Calculated properties

## Al(CH3)Cl dissociation into AlCl and CH3 on the Al-terminated (110) surface of γ-TiAl
harmonic transition-state theory on rev-vdW-DF2 results
remark: this method missed its lab check on barriers
log10(kf/s⁻¹) at 200 °C: 7.9
log10(kf/s⁻¹) at 300 °C: 8.6
log10(kf/s⁻¹) at 400 °C: 9.1
log10 of the site-normalized backward rate constant in s⁻¹ at unit coverages, 300 °C: 11.3

## amorphous Ga-Zn mixed oxide with a molar Ga-to-Zn ratio of 2:1, Ga atom (bonded to 4 O; 1.84 Å from the defect) at an O vacancy (charge +2; the missing O was bonded to 2 Ga and 2 Zn; nearest metals Ga at 1.8 Å, Zn at 2.3 Å, Zn at 2.6 Å, Ga at 2.6 Å and Zn at 3.0 Å)
LAK on r2SCAN geometries results
remark: such values missed their lab check; a learned potential made the glass; includes a lasting rearrangement of the glass
⁷¹Ga C_Q: -16.6 MHz

## TaO2 in I41/a, tetragonal
rev-vdW-DF2 results
remark: not checked against measurements
free energy of formation at 200 °C from solid tantalum and O2 gas at 1 bar, with harmonic phonons: -2.442 eV atom⁻¹
free energy of formation at 300 °C from solid tantalum and O2 gas at 1 bar, with harmonic phonons: -2.380 eV atom⁻¹
free energy of formation at 400 °C from solid tantalum and O2 gas at 1 bar, with harmonic phonons: -2.319 eV atom⁻¹

## single gas-phase pair of neutral Sr and W atoms, lowest electronic state found
scalar-relativistic r2SCAN results
highest occupied molecular orbital energy at a separation of 0.8 Å: -5.59 eV
highest occupied molecular orbital energy at a separation of 0.9 Å: -5.35 eV
highest occupied molecular orbital energy at a separation of 1 Å: -5.15 eV
highest occupied molecular orbital energy at a separation of 1.1 Å: -4.90 eV
highest occupied molecular orbital energy at a separation of 1.2 Å: -4.53 eV
highest occupied molecular orbital energy at a separation of 1.3 Å: -3.63 eV

## H⁺ fragment ion production via e⁻ + GeHF → GeF + H⁺ + 2e⁻ in the gas phase
r2SCAN-D4//ωB97X-D3(BJ) results
remark: not checked against measurements
Eth (thermochemical, 0 K): 16.36 eV

## 4H-SiC in P63mc, hexagonal, point defect V_C, 4H polytype, charge -1, spin 1/2, on the quasi-cubic site of C, about Cs symmetry, nucleus: Si with 3 C at 1.95 to 2.07 Å and 1 Si at 2.55 Å, 2.77 Å from the atom with the most spin
PBEsol on HSE06 geometries results
Voronoi spin population of the atom: 0.105 electrons

## gas-phase reaction GeH3Me → GeH3 + Me
a collision-limit estimate on CCSD(T)//PBE0-D3(BJ) results
remark: not checked against measurements
upper bound on log10(k∞/s⁻¹) at 200 °C: -18.0
upper bound on log10(k∞/s⁻¹) at 300 °C: -11.7
upper bound on log10(k∞/s⁻¹) at 400 °C: -7.2

## rutile-structured TiO2 with Ti-site Hf substitution (1 in 8 f.u.), (101) film clamped to the lattice of IrO2, space group P-1
DD-PBE0 on r2SCAN+rVV10 geometries results
remark: not checked against measurements; for one orientation of the dopants
calculated band gap Eg: 3.21 eV

## initially clean diamond(100)-(2×1) with symmetric dimers after adsorption of 19.8 F atoms per nm², 1.01 nm² cell
r2SCAN+rVV10 results
remark: a rebuilt layer, which a real surface needn't reach; r2SCAN+rVV10's magnetism here may be an artefact; this coverage is unstable against its neighbours, or a lower structure was missed
Bader charge before modification (mean), lifted surface C bonded to 3 added F: -0.04 e
⟨q_Bader⟩ after modification, lifted surface C bonded to 3 added F: 1.99 e

## [1-100]-tilt symmetric grain boundary on (33-62) in hcp-Ru
DFT-r2SCAN results
minimum Ru-Ru distance: 2.44 angstrom

## single gas-phase pair of neutral P and In atoms, lowest electronic state found, relative to the separate atoms
scalar-relativistic r2SCAN results
remark: not checked against measurements
interaction energy ΔE_int at 1.2 Å: 46.79 eV
interaction energy ΔE_int at 1.3 Å: 30.77 eV
interaction energy ΔE_int at 1.4 Å: 20.04 eV
interaction energy ΔE_int at 1.5 Å: 12.72 eV
interaction energy ΔE_int at 1.6 Å: 7.719 eV
interaction energy ΔE_int at 1.8 Å: 2.090 eV

## single gas-phase pair of neutral He and Cs atoms, lowest electronic state found, classical scattering by the repulsive part of the potential, by centre-of-mass energy
scalar-relativistic r2SCAN results
remark: not checked against measurements
diffusion cross section at 100 eV: 2.06 Å²
diffusion cross section at 300 eV: 1.01 Å²
diffusion cross section at 1000 eV: 0.392 Å²
diffusion cross section at 3000 eV: 0.146 Å²

## Si, point defect Li_Si
DD-RSH-CAM results
remark: a charge may not be stable
(-1/-2) thermodynamic transition level above the valence band edge: 1.03 eV
(-1/-2) thermodynamic transition level below the conduction band edge: 0.05 eV

## polar orthorhombic (Pca21) Hf0.5Zr0.5O2 with La on 3.12% of the cation sites, Ga on 3.12% of the cation sites and compensating vacancies on 1.56% of the O sites, stress-free, one quasi-random Hf15Zr15LaGaO63 cell, uniform polarization reversal through the tetragonal structure
DFT-PBEsol results
remark: the same calculation in r2SCAN+rVV10 missed its lab check; the tetragonal structure is distorted; real films switch at far lower fields
Ec (intrinsic, max. path slope, forward): 17.0 MV/cm
backward intrinsic coercive field (maximum-slope estimate from the switching path): 10.7 MV/cm

## CrB-type YGe in Cmcm, orthorhombic, r2SCAN structure, axes c < a < b
r2SCAN with spin–orbit coupling + Boltzmann transport with a constant mean free path results
remark: the same calculation in r2SCAN missed its lab check; so anisotropic that a polycrystal's value can lie far from the mean
295 K Hall concentration (unsigned, from the mean Hall coefficient): 2.50 ×10²² cm⁻³
Hall mobility at 295 K divided by the mean free path in nm: 1.35 cm²/(V s)

## clean cubic TaN(100) in a distorted geometry, Si atom (bonded to N and 3 C; one of 2 alike) of intact adsorbed SiMe3(NHSiMe3), coverage 0.65 per nm²
r2SCAN on r2SCAN+rVV10 geometries results
remark: the thin slab distorts; the surface is metastable, as it has a lower form; at best metastable, as a reacted form is lower
atoms-in-molecules (AIM) charge on Si in the ground state: 2.85 e